DFT results

Within DFT-r2SCAN, Li3La(CN2)3 (space group R3c) is found to have an E_f of -0.73 eV per atom.
Within DFT-r2SCAN, HO13P3Yb5 (space group P63, hexagonal) is found to have an E_f of -2.94 eV per atom.